DFT results

r2SCAN run on amorphous InGaZnO4 of low density (4.75 g/cm³), Zn atom (bonded to 2 O; to 3 O without the defect; 1.61 Å from the defect) at an O vacancy (charge 0; the missing O was bonded to 2 In and 1 Zn; nearest metals Zn at 1.6 Å, In at 1.9 Å, In at 2.5 Å, Ga at 3.0 Å and Ga at 3.5 Å) (remark: not checked against measurements; a learned potential made the glass; with the core hole its sign may differ) finished: initial-state Zn 1s binding-energy shift (relative to its element's mean in the defect-free film) = 1.06 eV, initial-state Zn 1s binding-energy shift (relative to the same atom without the defect) = 0.53 eV
HSE06 run on quartz (SiO₂) [P3₂21], V_O center, spin-polarized, total moment 1 μB at charge state +1 and 0 μB at charge state 0, not the lowest-energy structure but a metastable one at charge state +1 (remark: one charge is never the lowest (negative U)) finished: mass-weighted displacement ΔQ between the charge states (+1/0) = 2.80 amu^½ Å, largest displacement of an atom between the charge states (+1/0) = 0.30 Å